r2SCAN+rVV10 with HSE06 band edges gives I-42d ZnSnP2(101) on I-42d MgSiAs2(101), fit 2 (remark: not checked against measurements) a valence band offset of ZnSnP2 with respect to MgSiAs2 of 0.17 eV and a conduction band offset of ZnSnP2 with respect to MgSiAs2 of 0.13 eV.